Simulation summary

Pb2Ge3 (space group R3m) by r2SCAN-L => average DOS within approximately ±0.2 eV of the Fermi level 0.159 states/eV per atom
ZrV2C2 (space group R-3m), on the lattice of TaV2C2 by vdW-DF3-opt1 => average DOS within approximately ±0.2 eV of the Fermi level 0.462 states/eV per atom
TiCuZnAl (space group Pmmm) by MS2 => average DOS within approximately ±0.2 eV of the Fermi level 0.689 states/eV per atom, mean Fermi speed 3.727 10⁵ m/s
Mo2ReSSe5 (space group Cm), -2.4% biaxial strain in the (001) plane by r2SCAN+rVV10 => average DOS within approximately ±0.2 eV of the Fermi level 0.412 states/eV per atom, E_strained − E_unstrained 11.84 meV per atom, average in-plane normal stress (+ tensile, − compressive) -4.219 GPa
VCuGa2 (space group P4/mmm) by DFT-LDA => average DOS within approximately ±0.2 eV of the Fermi level 0.349 states/eV per atom, mean Fermi speed 4.234 10⁵ m/s
Ta2NbAsP2 (space group Amm2) by DFT-LDA => average DOS within approximately ±0.2 eV of the Fermi level 0.175 states/eV per atom
LaRu2B2 (space group I4/mmm) by rMS-RPBEl => average DOS within approximately ±0.2 eV of the Fermi level 0.476 states/eV per atom
Ag2B (space group Pnnm), on the lattice of Pt2B by SG4 => average DOS within approximately ±0.2 eV of the Fermi level 0.486 states/eV per atom
YCdSi (space group P-62m), on the lattice of YAgSi by DFT (PBEsol) => average DOS within approximately ±0.2 eV of the Fermi level 0.713 states/eV per atom
Ag2In (space group R3m) by DFT-LDA => average DOS within approximately ±0.2 eV of the Fermi level 0.306 states/eV per atom
BaPdCuGa (space group R3m) by r2SCAN+SOC => average DOS within approximately ±0.2 eV of the Fermi level 0.585 states/eV per atom, mean Fermi speed 5.260 10⁵ m/s
AgSbSe (space group Pmn21) by HSE06 hybrid DFT => average DOS within approximately ±0.2 eV of the Fermi level 0.282 states/eV per atom